At the r2SCAN+rVV10 level, LaSnSb2 (space group P4/mmm) shows a lightness in the CIE L*a*b* color space of 83, a CIELAB red-green coordinate a* of 0.00, a yellowness (b*) of 0.00 and a CIELAB chroma of 0.00.
According to r2SCAN, AgCuPu2O8 (space group P-1) has a ΔH_f of -1.87 eV atom⁻¹.